Crystal, Space group, Theory, Result
Zr₂Zn, I4/mmm, r2SCAN meta-GGA, imaginary part of the interband dielectric function at 0.5 eV 21; imaginary part of the interband dielectric function at 0.75 eV 35; imaginary part of the interband dielectric function at 1 eV 30; imaginary part of the interband dielectric function at 1.25 eV 28; imaginary part of the interband dielectric function at 1.5 eV 27; imaginary part of the interband dielectric function at 2 eV 22
La₂SnSb₄, P4̄m2, r2SCAN+rVV10, ⟨q_Bader⟩(La) 1.49 e; ⟨q_Bader⟩(Sn) 0.20 e; ⟨q_Bader⟩(Sb) -0.79 e
Sc₅Ir₄Sn, P4/mmm, r2SCAN meta-GGA, G 61.0 GPa; Young's modulus 159 GPa; Poisson's ratio 0.30; D_calc 10.3 g/cm³; bulk modulus (K) 131 GPa; universal anisotropy index A^U 0.42
Zr₃IrS, Cmcm, r2SCAN meta-GGA, mean Bader basin volume V_Bader of Zr 15.9 Å³; mean Bader basin volume V_Bader of Ir 29.9 Å³; mean Bader basin volume V_Bader of S 21.3 Å³
V₂WTe₆, C2/m, r2SCAN+rVV10, mean Bader basin volume V_Bader of V 11.1 Å³; mean Bader basin volume V_Bader of W 17.1 Å³; mean Bader basin volume V_Bader of Te 32.5 Å³
RbKAsH, Cm, r2SCAN + SOC, band gap Eg including spin-orbit coupling (r2SCAN) 1.43 eV
Ca₃Te₂, R3̄m, r2SCAN+rVV10, "bare Drude plasma energy 1.76 eV; minimum principal-axis bare plasma energy ħω_p,min 0.56 eV; lowest plasmon frequency 1.32 eV; width of the transparent region above the plasmon frequency 1.67 eV; solar-weighted absorptance of an optically thick sample 73 %; VLT (10 nm film) 75 %"
FeThCl₆, C2/c, r2SCAN+U+rVV10, mean Bader basin volume V_Bader of Fe 10.9 Å³; mean Bader basin volume V_Bader of Th 20.1 Å³; mean Bader basin volume V_Bader of Cl 31.8 Å³